First-principles data

According to HSE06 on r2SCAN geometries, the O atom (of those within 4 Å) whose 1s level changes most at an O vacancy (charge 0) in amorphous In-Ga-Zn-O (In:Ga:Zn = 3:1:2) (remark: such values missed their lab check; a learned potential made the glass; some sites may ionize in a larger cell; some sites include a lasting rearrangement of the glass) has an average absolute ¹⁷O quadrupole coupling constant C_Q for 18 sites of 3.23 MHz, a minimum absolute nuclear quadrupole coupling constant C_Q of oxygen-17 among 18 sites of 0.41 MHz, a largest absolute ¹⁷O quadrupole coupling constant C_Q among 18 sites of 6.25 MHz, a 1σ variation over 18 sites in the unsigned ¹⁷O NMR quadrupolar coupling C_Q of 1.40 MHz, a mean abs(C_Q) of ¹⁷O bonded to 3 In and 1 Zn (3 sites) of 1.85 MHz and a size of the quadrupole coupling C_Q of ¹⁷O (mean over the 3 sites where it's bonded to 1 In, 1 Ga and 2 Zn) of 3.07 MHz. According to DFT (r2SCAN), the O atom (of those within 4 Å) whose 1s level changes most at an O vacancy holding two H (charge 0) in low-density a-InGaZnO$_4$ (ρ = 5.24 g/cm³) (remark: such values missed their lab check; a learned potential made the glass; some sites include a lasting rearrangement of the glass) has an average absolute ¹⁷O quadrupole coupling constant C_Q for 8 sites of 3.40 MHz, a minimum absolute nuclear quadrupole coupling constant C_Q of oxygen-17 among 8 sites of 1.13 MHz, a largest absolute ¹⁷O quadrupole coupling constant C_Q among 8 sites of 4.94 MHz and a 1σ variation over 8 sites in the unsigned ¹⁷O NMR quadrupolar coupling C_Q of 1.42 MHz. According to LAK on r2SCAN geometries, the O atom (of those within 4 Å) whose 1s level changes most at an O vacancy holding one H (charge +1) in amorphous In-Ga-Zn oxide (In:Ga:Zn = 1:1:4) (remark: such values missed their lab check; a learned potential made the glass; some sites include a lasting rearrangement of the glass) has a size of the quadrupole coupling C_Q of ¹⁷O (mean over the 3 sites where it's bonded to 4 Zn) of 1.62 MHz. At the DFT (r2SCAN) level, the O atom (of those within 4 Å) whose 1s level changes most at an O vacancy (charge +2) in amorphous In-Ga-Zn-O (In:Ga:Zn = 1:3:6) (remark: such values missed their lab check; a learned potential made the glass; some sites aren't minima in HSE06; some sites include a lasting rearrangement of the glass) shows an average absolute ¹⁷O quadrupole coupling constant C_Q for 17 sites of 3.82 MHz, a minimum absolute nuclear quadrupole coupling constant C_Q of oxygen-17 among 17 sites of 1.52 MHz, a largest absolute ¹⁷O quadrupole coupling constant C_Q among 17 sites of 6.26 MHz, a 1σ variation over 17 sites in the unsigned ¹⁷O NMR quadrupolar coupling C_Q of 1.38 MHz, a mean abs(C_Q) of ¹⁷O bonded to 2 Ga and 1 Zn (3 sites) of 4.91 MHz and a size of the quadrupole coupling C_Q of ¹⁷O (mean over the 3 sites where it's bonded to 1 In, 1 Ga and 1 Zn) of 5.01 MHz. According to LAK on r2SCAN geometries, the O atom (of those within 4 Å) whose 1s level changes most at an O vacancy (charge +2) in amorphous In-Ga-Zn-O (In:Ga:Zn = 5:1:6) (remark: such values missed their lab check; a learned potential made the glass; some sites aren't minima in HSE06; some sites include a lasting rearrangement of the glass) has an average absolute ¹⁷O quadrupole coupling constant C_Q for 16 sites of 3.33 MHz, a minimum absolute nuclear quadrupole coupling constant C_Q of oxygen-17 among 16 sites of 0.99 MHz, a largest absolute ¹⁷O quadrupole coupling constant C_Q among 16 sites of 5.29 MHz and a 1σ variation over 16 sites in the unsigned ¹⁷O NMR quadrupolar coupling C_Q of 1.32 MHz. According to LAK on r2SCAN geometries, the O atom (of those within 4 Å) whose 1s level changes most at an O vacancy (charge +2) in amorphous In-Ga oxide (In:Ga = 1:1) (remark: such values missed their lab check; a learned potential made the glass; some sites include a lasting rearrangement of the glass) has an average absolute ¹⁷O quadrupole coupling constant C_Q for 16 sites of 3.88 MHz, a minimum absolute nuclear quadrupole coupling constant C_Q of oxygen-17 among 16 sites of 1.76 MHz, a largest absolute ¹⁷O quadrupole coupling constant C_Q among 16 sites of 5.95 MHz, a 1σ variation over 16 sites in the unsigned ¹⁷O NMR quadrupolar coupling C_Q of 1.29 MHz, a mean abs(C_Q) of ¹⁷O bonded to 2 In and 1 Ga (4 sites) of 4.52 MHz and a mean abs(C_Q) of ¹⁷O bonded to 1 In and 2 Ga (6 sites) of 4.18 MHz. At the LAK on r2SCAN geometries level, a hydroxyl's O at interstitial H (charge -1; with two electrons trapped on metals) in amorphous In-Ga-Zn-O (In:Ga:Zn = 2:3:1) (remark: such values missed their lab check; a learned potential made the glass; some sites may ionize in a larger cell; some sites include a lasting rearrangement of the glass; most sites are probably less stable than at charge +1) shows an average absolute ¹⁷O quadrupole coupling constant C_Q for 8 sites of 5.46 MHz, a minimum absolute nuclear quadrupole coupling constant C_Q of oxygen-17 among 8 sites of 4.97 MHz, a largest absolute ¹⁷O quadrupole coupling constant C_Q among 8 sites of 6.69 MHz and a 1σ variation over 8 sites in the unsigned ¹⁷O NMR quadrupolar coupling C_Q of 0.58 MHz. At the LAK on r2SCAN geometries level, the O atom (of those within 4 Å) whose 1s level changes most at interstitial H (charge -1) in amorphous In-Ga-Zn oxide (In:Ga:Zn = 10:1:1) (remark: such values missed their lab check; a learned potential made the glass; some sites include a lasting rearrangement of the glass; most sites probably have a lower form) shows a size of the quadrupole coupling C_Q of ¹⁷O (mean over the 3 sites where it's bonded to 4 In) of 1.72 MHz. At the DFT (r2SCAN) level, the O atom (of those within 4 Å) whose 1s level changes most at interstitial H (charge -1) in amorphous In-Ga-Zn-O (In:Ga:Zn = 3:2:1) (remark: such values missed their lab check; a learned potential made the glass; some sites aren't minima in HSE06; some sites include a lasting rearrangement of the glass; most sites probably have a lower form) shows an average absolute ¹⁷O quadrupole coupling constant C_Q for 7 sites of 3.98 MHz, a minimum absolute nuclear quadrupole coupling constant C_Q of oxygen-17 among 7 sites of 1.99 MHz, a largest absolute ¹⁷O quadrupole coupling constant C_Q among 7 sites of 6.87 MHz and a 1σ variation over 7 sites in the unsigned ¹⁷O NMR quadrupolar coupling C_Q of 1.76 MHz.